Cu2GaAlO4 (space group Pmma), neutral Ga vacancy, 32-atom cell, from the pure elements; SCAN+rVV10 (remark: doubtful: it includes the strain energy of another functional's geometry); energy of formation: 7.0 eV
LiTl2TiCl6 (space group R-3), neutral Tl vacancy, 40-atom cell, from the pure elements; r2SCAN meta-GGA (remark: doubtful: the run may have ended in a false, metastable or unconverged electronic or spin state); energy of formation: 0.7 eV
FeAl2 intermetallic (space group Fddd), neutral aluminum vacancy (V(Al)), 48-atom simulation cell, Fe-rich chemical potentials; DFT (PBEsol); energy of formation: 2.2 eV
LaF2I (space group R-3m), neutral iodine vacancy (V(I)), relative to the pure elements, supercell of 32 atoms; r2SCAN meta-GGA (remark: doubtful: it includes the strain energy of another functional's geometry); energy of formation: 3.6 eV
Al2TeSe4 (space group I4/m), neutral antisite tellurium on the selenium sublattice (Te(Se)), relative to the pure elements, supercell of 28 atoms; MACE-MPA-0+D3(BJ) (machine-learned potential); energy of formation: 0.7 eV
MgCd2SeTe2 (space group Cm), neutral selenium vacancy (V(Se)) (next to 2 Cd and 2 Mg), relative to the pure elements, supercell of 36 atoms; HSE06 hybrid DFT; energy of formation: 3.6 eV
TiRu3Al2 intermetallic (space group P4/mmm), neutral antisite aluminum on the ruthenium sublattice (Al(Ru)) (next to 8 Al), relative to the pure elements, supercell of 24 atoms; AM05 (remark: doubtful: it includes the strain energy of another functional's geometry); energy of formation: 0.0 eV
ZrTaC2 (zirconium tantalum carbide) (space group P3m1), neutral carbon vacancy (V(C)) (site 3 of 6), relative to the pure elements, supercell of 36 atoms; DFT-LDA (remark: doubtful: it includes the strain energy of another functional's geometry); energy of formation: 0.6 eV
Sr2Zn3O5 (strontium zinc oxide) (space group Immm), neutral zinc vacancy (V(Zn)) (4-fold site), relative to the pure elements, supercell of 50 atoms; r2SCAN meta-GGA; energy of formation: 3.3 eV
Ca2AgTeO6 (space group P1), neutral oxygen vacancy (V(O)) (site 2 of 6), relative to the pure elements, supercell of 30 atoms; mBEEF (remark: doubtful: it includes the strain energy of another functional's geometry); energy of formation: 0.3 eV
Sr2Au4InGa3 intermetallic (space group P-4m2), neutral gold vacancy (V(Au)) (site 3 of 3), relative to the pure elements, supercell of 30 atoms; r2SCAN meta-GGA; energy of formation: 1.5 eV
SrCaSSe (space group R3m), neutral antisite sulfur on the selenium sublattice (S(Se)), relative to the pure elements, supercell of 28 atoms; DFT (PBEsol); energy of formation: -0.3 eV